cubic ZrO2(110) with a pyrochlore Lu2Sn2O7(110) overlayer / r2SCAN+rVV10 with HSE06 band edges / valence offset (film less substrate) -0.37 eV / conduction offset (film less substrate) -0.91 eV
columbite-type CaNb2O6(010) with a monoclinic ZrS3(001) overlayer / r2SCAN+rVV10 with HSE06 band edges / valence offset (film less substrate) 1.59 eV / conduction offset (film less substrate) -1.72 eV
cubic C(110) with a cubic ZnS(110) overlayer / r2SCAN+rVV10 with HSE06 band edges / valence offset (film less substrate) -0.63 eV / conduction offset (film less substrate) -2.53 eV
cubic GaAs(110) with a cubic CdS(110) overlayer / r2SCAN+rVV10 with dielectric-dependent hybrid r2SCAN band edges / valence offset (film less substrate) -1.64 eV
cubic Y2O3(110) with a rhombohedral InF3(10-14) overlayer / r2SCAN+rVV10 with HSE06 band edges / valence offset (film less substrate) -2.67 eV / conduction offset (film less substrate) -1.91 eV
tetragonal CdSiAs2(110) with a tetragonal InGaP2(100) [zincblende (110)] overlayer / r2SCAN+rVV10 (remark: not checked against measurements) / valence offset (film less substrate) -0.15 eV / conduction offset (film less substrate) 0.11 eV
orthorhombic Sb2S3(100) with a cubic Si(100) overlayer / r2SCAN+rVV10 with HSE06 band edges / valence offset (film less substrate) 0.77 eV / conduction offset (film less substrate) 0.10 eV
tetragonal ZnSnAs2(110) with a cubic GaAs(110) overlayer / r2SCAN+rVV10 with HSE06 band edges (remark: not checked against measurements) / valence offset (film less substrate) -0.10 eV / conduction offset (film less substrate) 0.56 eV
monoclinic La2SiO5(010) with a tetragonal BAsO4(100) overlayer / r2SCAN+rVV10 with HSE06 band edges / valence offset (film less substrate) -2.45 eV / conduction offset (film less substrate) -1.95 eV
layered perovskite Ca3Ti2O7(100) with an orthorhombic Rb2S3(010) overlayer / r2SCAN+rVV10 with HSE06 band edges / valence offset (film less substrate) 1.22 eV / conduction offset (film less substrate) -0.42 eV
Pnma PbBr2(001) on P63/mmc WS2(0001) / r2SCAN+rVV10 with HSE06 band edges / valence offset (film less substrate) -1.47 eV
tetragonal Bi2O2Se(101) with a cubic CeO2(111) overlayer / r2SCAN+rVV10 with HSE06 band edges / valence offset (film less substrate) -2.40 eV
orthorhombic CuSbS2(001) with a rhombohedral SrNiF6(10-10) overlayer / r2SCAN+rVV10 with HSE06 band edges / valence offset (film less substrate) -2.80 eV / conduction offset (film less substrate) -0.60 eV
cubic Si(100) with a tetragonal Si3Ge(110) [diamond structure (100)] overlayer, coincidence cell 2 / r2SCAN+rVV10 (remark: not checked against measurements) / valence offset (film less substrate) 0.22 eV / conduction offset (film less substrate) -0.07 eV [experiment: the interface of Si with Si0.75Ge0.25: conduction band offset 0 eV (in size, film, strained, on unstrained Si (y = 0), error 60 meV, in situ x-ray photoemission); the interface of Si0.75Ge0.25 with Si: valence band offset 0.13 eV (Si0.75Ge0.25's edge is the higher)]
I-42d ZnGeAs2(100) on P-4m2 InGaP2(001) [zincblende (100)], fit 3 / HSE06 (remark: not checked against measurements) / valence offset (film less substrate) 0.45 eV / conduction offset (film less substrate) -0.30 eV
F-43m GaAs(100) on F-43m AlAs(100), fit 2 / HSE06 / valence offset (film less substrate) 0.54 eV [experiment: the interface of AlAs with GaAs: valence band offset 0.55 eV (GaAs's edge is the higher, GaAs/AlAs superlattice, approximate, photoluminescence)]
F-43m InP(110) on F-43m InAs(110), fit 2 / HSE06 (remark: this method missed its lab check) / valence offset (film less substrate) -0.45 eV / conduction offset (film less substrate) 0.65 eV [experiment: the interface of InP with InAs: conduction band offset 0.5 eV (InP's edge is the higher)]
cubic In2O3(110) with a cubic RuGe(110) overlayer / r2SCAN+rVV10 with HSE06 band edges / valence offset (film less substrate) 2.79 eV / conduction offset (film less substrate) 0.74 eV
cubic CdSe(110) with an orthorhombic BaCl2(100) overlayer / r2SCAN+rVV10 with HSE06 band edges / valence offset (film less substrate) -2.48 eV / conduction offset (film less substrate) 2.38 eV
rhombohedral RbDyO2(10-14) with a rhombohedral Ag3AsSe3(11-20) overlayer / r2SCAN+rVV10 with HSE06 band edges (remark: 4f levels left out) / valence offset (film less substrate) 1.28 eV / conduction offset (film less substrate) -2.41 eV
cubic ZrO2(110) with a tetragonal AlInAs2(100) [zincblende (110)] overlayer / r2SCAN+rVV10 with HSE06 band edges / valence offset (film less substrate) 3.56 eV / conduction offset (film less substrate) -0.04 eV
β-ZrMo2O8(20-1) with an orthorhombic ThSe2(001) overlayer / r2SCAN+rVV10 with HSE06 band edges / valence offset (film less substrate) 3.85 eV / conduction offset (film less substrate) 0.57 eV
P-4m2 Ga2AsP(001) [zincblende (100)] on F-43m CuBr(100), fit 2 / r2SCAN+rVV10 (remark: not checked against measurements) / valence offset (film less substrate) 0.20 eV / conduction offset (film less substrate) 0.72 eV
monoclinic HfZrO4(001) [ferroelectric hafnia (100)] with a 4H SiC(11-20) overlayer / r2SCAN+rVV10 with HSE06 band edges / valence offset (film less substrate) 2.92 eV / conduction offset (film less substrate) 0.34 eV
cubic Cu3NbSe4(110) with an orthorhombic perovskite YScO3(001) overlayer / r2SCAN+rVV10 with HSE06 band edges / valence offset (film less substrate) -1.72 eV / conduction offset (film less substrate) 2.44 eV
hexagonal CdSe(0001)A with a trigonal Se(10-10) overlayer / r2SCAN+rVV10 with HSE06 band edges / valence offset (film less substrate) -0.06 eV / conduction offset (film less substrate) 0.06 eV
R-3m KSmS2(0001) on Ama2 Sr2GeSe4(010) / r2SCAN+rVV10 with HSE06 band edges (remark: 4f levels left out) / valence offset (film less substrate) 0.23 eV / conduction offset (film less substrate) 0.69 eV
tetragonal InGaAs2(100) [zincblende (110)] with a cubic CdSe(110) overlayer, coincidence cell 3 / r2SCAN+rVV10 with HSE06 band edges (remark: this method missed its lab check) / valence offset (film less substrate) -1.05 eV / conduction offset (film less substrate) -0.22 eV
cubic BAs(111)B with a rhombohedral InSe(0001) overlayer / r2SCAN+rVV10 with HSE06 band edges / valence offset (film less substrate) -0.31 eV / conduction offset (film less substrate) -0.94 eV
orthorhombic Sr3As4(010) with a cubic ZnSe(110) overlayer / r2SCAN+rVV10 with HSE06 band edges / valence offset (film less substrate) -1.11 eV / conduction offset (film less substrate) 0.10 eV
zircon-type ZrSiO4(110) with an anosovite-type Ta3N5(110) overlayer / r2SCAN+rVV10 with HSE06 band edges / valence offset (film less substrate) 2.87 eV / conduction offset (film less substrate) -1.38 eV
tetragonal BaHI(001) with a t-ZrO2(001) overlayer / r2SCAN+rVV10 with HSE06 band edges / valence offset (film less substrate) -2.83 eV / conduction offset (film less substrate) -0.63 eV